Q: What does r²SCAN on HSE06 geometries give for a pair made of an interstitial H atom and Y on the Al site (H$_{i}$–Y$_{Al}$) in wurtzite AlN (P6$_3$mc, No. 186) (charge 0, spin 1/2, about Cs symmetry, nucleus: Al with 4 N at 1.87 to 1.89 Å, 4.08 Å from the atom with the most spin) (remark: this charge is never the stable one; the isotropic part lacks core polarization)?
A: The isotropic hyperfine parameter a for ²⁷Al is 15.7 MHz and the ²⁷Al dipolar hyperfine coupling b (A$_∥$ = a$_{iso}$ + 2b) is 1.50 MHz.